Calculated properties

We ran DD-PBE0 on a peroxide O-O dimer (self-trapped holes, defect charge +2) in amorphous In-Zn-O (1:1 In:Zn) (on atoms within a few Å of an O site at the top of the valence band, originally bonded to Zn at 1.97 Å, Zn at 2.05 Å, In at 2.15 Å, In at 2.19 Å, Fermi level at the conduction band minimum, against the perfect film) (remark: a learned potential made the glass; not checked against measurements, and a related check on crystals missed; one site in one model; includes a lasting rearrangement of the glass) and found that its formation energy of the defect in the +2 charge state is 2.61 eV.

When a substitutional fluorine impurity (F_O) in an amorphous oxide of In and Zn in the atomic ratio 1:5 (site: O, original neighbors: Zn 1.96 Å, Zn 1.98 Å, Zn 2.00 Å, In 2.23 Å, Fermi level: CBM, reference states: ½F2 and ½O2) is calculated with r2SCAN (remark: a learned potential made the glass; not checked against measurements; one site in one model; in a larger cell the conduction band may take its electrons), the formation energy of the defect in the -1 charge state is 1.30 eV.

We ran RPBE//rev-vdW-DF2 on SiIN(CH3)2* on Si-terminated t-WSi2(112) (remark: the same calculation in rev-vdW-DF2 missed its lab check; some starts fell apart, so it may be short-lived) and found that its E_f vs. CH4(g), NH3(g), SiH4(g), HI(g) and H2(g) is 1.11 eV.

We ran RPBE//rev-vdW-DF2 on AlH2(N(CH3)3) adsorbed on Al/Rh-terminated RhAl(110) (remark: the same calculation in rev-vdW-DF2 missed its lab check) and found that its formation energy taking Al(s), CH4(g), NH3(g) and H2(g) as the reference states is 1.48 eV.